{"compound": "Na₃PdRh₃S₈", "space_group": "R-3m", "method": "HSE06", "theoretical Eg^dir [eV]": 1.48, "theoretical band gap including spin-orbit coupling [eV]": 1.45}
{"compound": "AgCrHfS4", "space_group": "Imma", "method": "HSE06", "theoretical Eg^dir [eV]": 1.63, "theoretical band gap including spin-orbit coupling [eV]": 1.62}
{"compound": "Cs₃SbO₄", "space_group": "Pnma", "method": "r2SCAN+rVV10", "theoretical Eg^dir [eV]": 3.55, "theoretical band gap including spin-orbit coupling [eV]": 3.55}
{"compound": "C₃₈H₃₀CuN₄O₄", "space_group": "P-1", "method": "HSE06", "theoretical Eg^dir [eV]": 2.87}
{"compound": "C₈H₃ClO₃", "space_group": "P-1", "method": "HSE06", "theoretical Eg^dir [eV]": 3.63, "theoretical band gap including spin-orbit coupling [eV]": 3.63}
{"compound": "langasite-type Ca₃Ga₃NbSi₂O₁₄", "method": "HSE06", "theoretical Eg^dir [eV]": 5.43, "theoretical band gap including spin-orbit coupling [eV]": 5.33}
{"compound": "Tl₆PbCl₈", "space_group": "R-3", "method": "HSE06", "theoretical Eg^dir [eV]": 4.12, "theoretical band gap including spin-orbit coupling [eV]": 3.62, "theoretical minimum direct band gap with spin-orbit coupling [eV]": 3.67}
{"compound": "BiCuOSe", "space_group": "P4/nmm", "method": "HSE06", "theoretical Eg^dir [eV]": 1.24, "theoretical band gap including spin-orbit coupling [eV]": 0.72, "theoretical minimum direct band gap with spin-orbit coupling [eV]": 0.72, "measured": "band gap = 0.8 eV (ZrCuSiAs type)"}